zircon-type LuVO4 in I41/amd; r2SCAN; density 6.29 g/cm³; energy above competing phases -196 meV/atom; cohesive energy 6.64 eV/atom; vs measured: density = 6.23 g/cm³ (zircon type)
ScPt<sub>2</sub>Si<sub>2</sub> in C2/m; PBEsol; computed band gap 0.00 eV
O3-NaCoO<sub>2</sub>; r2SCAN; density 5.10 g/cm³; energy above competing phases -52 meV/atom; cohesive energy 4.46 eV/atom
ScAl(BO3)2 in R-3; r2SCAN; density 3.53 g/cm³; energy above competing phases 2 meV/atom; cohesive energy 6.82 eV/atom
NV⁻ in diamond (ε = (0, 0, +1)%, [¹³C] = 0.8%); VASP (PBE) and PyCCE; contact coupling a of ¹³C at C1 95.6 MHz; nuclear memories per centre 0.237; Ramsey time T2* 2.98 µs
AcTe in Pm-3m; r2SCAN+rVV10; volume 33.5 Å³/atom
La<sub>3</sub>CuAl<sub>5</sub> in P-62m; r2SCAN; volume 24.1 Å³/atom
Na3Mg2Al2F13 in Cm; r2SCAN; computed least direct gap 5.66 eV